Compound	Case	Method	d(Cu–O_carboxyl) [angstrom]	Bond length R(Cu–OH₂) [angstrom]
[Cu(C3H2O4)2(H2O)]2− in water	square pyramidal, doublet, ligand bound by 4 carboxyl O; ligand, in any protonation state: malonate	B3LYP-D4/C-PCM with no outer waters	1.975	2.374